Formula, Case, Functional, Result
sapphire (Al2O3), "lead incorporated on the aluminum sublattice (PbAl), charge 0, spin 1/2, about C3 symmetry", r²SCAN on HSE06 geometries, total aluminum spin population 0.00 electrons; total oxygen spin population 0.68 electrons; total lead spin population 0.33 electrons
wurtzite AlN, "osmium incorporated on the aluminum sublattice (OsAl), charge +3, spin 1, about C3v symmetry", r²SCAN on HSE06 geometries, total aluminum spin population 0.15 electrons; total nitrogen spin population 0.75 electrons; total osmium spin population 1.09 electrons